Computed values

Crystal & Space group & Case & Theory & Near-Fermi-level density of states (DOS, window half-width ≈ 0.4 eV) [states/eV per atom] \\
\hline
orthorhombic iridium silicide Ir$_2$Si & Pnma & substitutional Sb impurity at the Si site, 1/8 substitution & MS1 & 0.499 \\